Calculated properties

| compound | symmetry | case | functional | remark | result |
|---|---|---|---|---|---|
| pristine m-ZrO2(-111) surface | - | band of the Hf-Cl stretch of Cl bonded to Hf (one mode per cell) at the reacting site after the step HfCl3* → HfCl2* + Cl* (earlier: HfCl4 dissociates at its bond to Cl), 1.3 nm² cell | PBEsol | not checked against measurements; the product may have lower forms; less sure, as it couples to atoms that were held | infrared intensity (per cell, field normal to the surface) 7.5 km/mol |
| amorphous Si2N2O with 1.7 NH2, 3.4 OH and 3.4 NH per nm² | - | etch step (*O)Si(OH)3 + H2O(g) + H2O(g) → *OH + H2O(g) + Si(OH)4(g) (H2O breaking the last Si-O back bond, with a second H2O as the proton's relay; once the site has reacted with 2 H2O), at the Si that starts bonded to O at 1.62, O at 1.63, O at 1.63 and O at 1.68 Å, whose 1.68 Å bond breaks, 1.18 nm² cell | r2SCAN+rVV10 | this method missed its lab check on barriers; a higher saddle may lie on the way; its edge-sharing tetrahedra may be unusually reactive; one patch of a glass that a learned potential made; one site of one small amorphous model; the saddle covers only a later part of the step; the saddle covers only part of the step; the surface is metastable, as it has a lower form | reverse barrier (from the adsorbed products) 2.23 eV |
| amorphous InZnO_x (In/Zn = 1/2) | - | In atom (neighbours O at 2.07, 2.08, 2.10 and 2.13 Å; nearest metal Zn at 3.12 Å; 2.37 Å from the defect) at an O vacancy with one H 2.4 Å away (charge 0; as H on metal; the missing O was bonded to 2 In and 1 Zn; the metals nearest to the vacant site are In at 1.8 Å, Zn at 1.8 Å, In at 2.4 Å, In at 3.1 Å and Zn at 3.7 Å) | LAK on r2SCAN geometries | not checked against measurements; a learned potential made the glass; the isotropic part lacks core polarization; this form is never the stable one in HSE06 | isotropic ¹¹⁵In hyperfine coupling 23.2 MHz; principal ¹¹⁵In hyperfine value (smallest in size) 20.4 MHz; principal ¹¹⁵In hyperfine value (middle in size) 20.8 MHz; principal ¹¹⁵In hyperfine value (largest in size) 28.3 MHz |
| amorphous 1:1:2 indium-gallium-zinc oxide | - | O atom (bonded to 1 Ga and 3 Zn; 3.53 Å from the defect) at interstitial H (charge +1; as a hydroxyl; nearest metals Ga at 2.5 Å, In at 2.6 Å, In at 2.7 Å, Ga at 2.9 Å and Zn at 3.0 Å) | r2SCAN | not checked against measurements; a learned potential made the glass; without the cell's charged background, about 0.2 eV higher per unit of positive charge; with the core hole its sign may differ | initial-state O 1s binding-energy shift (relative to its element's mean in the defect-free film) 0.57 eV; initial-state O 1s binding-energy shift (relative to the same atom without the defect) -0.01 eV |
| rock-salt TiN | Fm-3m | Mn migration by the vacancy mechanism, path: the lowest for long-range travel, on Ti's site, paired with a vacancy of Ti | RPBE | a rival form or path lies close; not checked against measurements | migration volume (positive if pressure raises the barrier) 6.8 Å³; slope of the migration barrier with tensile biaxial strain in the (001) plane (minimum over orientations) -182 meV/%; slope of the migration barrier with tensile biaxial strain in the (001) plane (maximum over orientations) -151 meV/%; slope of the migration barrier with tensile strain under uniaxial stress along [100] (minimum over orientations) -86 meV/%; slope of the migration barrier with tensile strain under uniaxial stress along [100] (maximum over orientations) -61 meV/% |
| surface reaction TiF4* + Al* ⟶ TiF3* + AlF* over Al-terminated Al3Ti(110) with 17.1 nm⁻² of preadsorbed Al | - | 1.4 nm² cell | optB88-vdW//rev-vdW-DF2 | the same calculation in rev-vdW-DF2 missed its lab check on clean surfaces' barriers; the surface itself rearranges; the layer rearranges into a higher form than its reference, and a lower one may exist; a structure isn't fully relaxed; the barrier may be too low, as DFT didn't follow the whole path; DFT didn't follow the whole path | activation barrier from the separately adsorbed reactants 0.14 eV |
| subsurface P migration toward the (111) surface of Pd | - | 1.7 P atoms/nm², from its most stable site 2.15 to 4.3 Å deep to that up to 2.15 Å deep | r2SCAN+rVV10 + harmonic transition-state theory on rescaled rev-vdW-DF2 geometries and vibrations | not checked against measurements | log10 of the rate constant in s⁻¹ (200 °C) -12.7; log10 of the rate constant in s⁻¹ (300 °C) -8.3; log10 of the rate constant in s⁻¹ (400 °C) -5.1 |
| W atom inserted into amorphous Ta3N5 | - | charge +6, mean over cells | DD-PBE0 on r2SCAN geometries | not checked against measurements; a learned potential made the glass; a saddle is unconfirmed; a lower path may be missing; the glass settles at the lowest site, which raises the barrier | barrier to migrate 10 Å from its lowest site 8.04 eV |
| TiB2 | P6/mmm | dissolved V, rich limits set by the pure elements or spontaneous vacancies, ignoring other compounds | RPBE on r2SCAN geometries | not checked against measurements; may not be converged with the cell's size; this route is in doubt | equilibrium activation energy of diffusion as an interstitial, from its most stable site (Ti-rich) 9.44 eV; equilibrium activation energy of diffusion as an interstitial, from its most stable site (B-rich) 12.55 eV |
| the reactant complex of the gas-phase protolysis IrCl3 + CH3CH(CH3)OH → Ir(CH3CH(CH3)O)Cl2 + HCl | - | triplet | r2SCAN-D4//ωB97X-D3(BJ) | not checked against measurements; strong spin-orbit coupling is left out | enthalpy at 298 K relative to the separated reactants -128.7 kJ/mol |
| initially bare monoclinic HfO2(-111), after adsorbing 10.7 HBr per nm² | - | reaction HBr(g) → HBr(surface, split or whole), 1.31 nm² cell | r2SCAN+rVV10 | not checked against measurements; a rebuilt layer, which a real surface needn't reach | mean reaction energy (from 6.9 per nm² up to this coverage) -0.29 eV |
| 4H-carborundum | - | Si-site Sc, 4H polytype, charge 0, spin 1/2, on the quasi-cubic site of Si, about Cs symmetry, nucleus: Si with 4 C at 1.86 to 1.89 Å, 4.5 Å from the atom with the most spin, mean of 2 alike | DD-PBE0 on HSE06 geometries | rough, as it's sensitive to the k-mesh; the isotropic part lacks core polarization | isotropic ²⁹Si hyperfine coupling a 1.89 MHz; axial ²⁹Si hyperfine coupling b (A∥ = a + 2b) -2.47 MHz |
| gaseous TaCl4(NSi2H6) | - | name: tetrachloro(disilylamido)tantalum | G0W0@ωB97X-D3(BJ)//ωB97X-D3(BJ) | not checked against measurements | binding energy of occupied level 1 (counted from the highest, with levels of like energy grouped) 10.9 eV; binding energy of occupied level 2 (counted from the highest, with levels of like energy grouped) 10.9 eV; binding energy of occupied level 3 (counted from the highest, with levels of like energy grouped) 11.5 eV; binding energy of occupied level 4 (counted from the highest, with levels of like energy grouped) 12.2 eV; binding energy of occupied level 5 (counted from the highest, with levels of like energy grouped) 12.3 eV; binding energy of occupied level 6 (counted from the highest, with levels of like energy grouped) 12.8 eV |
| galena (PbS) | Fm-3m | P on S's site | HSE06 | this method missed its lab check | highest stable charge 0.00 e; lowest stable charge -1 e |
| bare Mo(110) surface | - | band of the antisymmetric deformation of CH3 bonded to three Mo (the higher in wavenumber of 2 such; one mode per cell) at the reacting site after the step NMe2* → NMe* + CH3* (earlier: NMe2 is adsorbed alone), 1.1 nm² cell | PBEsol | such values missed their lab check in r2SCAN+rVV10; the product may have lower forms | harmonic wavenumber 1243 cm-1 |
| elementary step HCOOH* → HCOO* + H* on EtCp-covered Ir(111) (1.9 EtCp nm⁻²) | - | 1.61 nm² cell | RPBE//rev-vdW-DF2 | not checked against measurements | reaction energy (each species adsorbed separately) -0.59 eV |
| α-quartz silicon dioxide | P3221 | vacancy–Zr complex (V_O–Zr_Si), net spin 0 μB at charge 0 and 1 μB at charge -1 | HISS | such values missed their lab check | emission width at 0 K (hole capture at charge -1) 0.62 eV |
| a regular Si-O bond near the interface of SiO2 on the polar faces of 4H-SiC (model 4) | - | 1.4 Å into the amorphous SiO2 from interface 1, the Si face, (0001), of 4H-SiC against SiO2, total charge 0, reaction: Si-O + H2O → Si-OH + H-O | RPBE | one path at one site in one model; not checked against measurements | energy of the initial state relative to the neutral site alone and H2O in the gas 0.32 eV; energy of the transition state relative to the neutral site alone and H2O in the gas 1.91 eV; energy of the final state relative to the neutral site alone and H2O in the gas 1.40 eV |
| wurtzite GaN | P63mc | Ru on Ga's site, charge 0, spin 1/2, about Cs symmetry, nucleus: Ga with 4 N at 1.91 to 1.95 Å, 3.25 Å from the atom with the most spin, mean of 2 alike | r2SCAN on HSE06 geometries | - | quadrupole coupling eQVzz/h of ⁶⁹Ga -4.92 MHz; net spin on the atom (in its Voronoi cell) 0.013 electrons |
| amorphous 2:3:1 indium-gallium-zinc oxide | - | Ga atom (bonded to 4 O; 2.78 Å from the defect) at interstitial H (charge -1; as a hydroxyl; nearest metals Ga at 2.6 Å, Ga at 2.6 Å, Ga at 2.8 Å, Ga at 3.4 Å and Zn at 3.4 Å) | LAK on r2SCAN geometries | such values missed their lab check; a learned potential made the glass; it may ionize in a larger cell; metals trap two of the electrons, and in HSE06 such forms are almost never as stable as charge +1 | quadrupole coupling C_Q of ⁷¹Ga 15.7 MHz |
| HfS2 (P-3m1) with 5.56% of the S sites occupied by Br (1.7×10²¹ cm⁻³) | - | bulk layered crystal, periodic array of neutral dopants, at the undoped r2SCAN+rVV10 lattice, no spin-orbit coupling | TASK on r2SCAN+rVV10 geometries | not checked against measurements | share of the conduction band edge on Br 0.3 %; spin splitting of the conduction band edge (minority minus majority) 0.024 eV |
| adsorbed CHF3 on fluorinated bixbyite-phase In2O3(111) with a bridging F density of 3.4 nm⁻² | - | coverage 0.56 per nm², intact | r2SCAN+rVV10 | not checked against measurements | adsorption energy (negative if bound) -0.59 eV |
| wurtzite ZnO with 4.17% Li and 4.17% Al on the cation sublattice | - | stress-free, one quasi-random Zn44Li2Al2O48 cell, lowest unconstrained path found for polarization reversal in 48 formula units | r2SCAN+rVV10 | - | volume per cation site (at the transition state) 23.63 Å³; c/a ratio (at the transition state) 1.615; calculated band gap (at the transition state) 1.31 eV |
| near-interfacial O-site C in a heterostructure of amorphous Al2O3 on bixbyite-phase In2O3(001) | - | 6.2 Å into the bixbyite In2O3 from interface 1 | TASK | one site in one model; a metastable level in HSE06; includes a wider rearrangement of the stack; the same calculation in HSE06 missed its lab check | transition level above valence band of bixbyite In2O3 (+3/+2) 1.61 eV |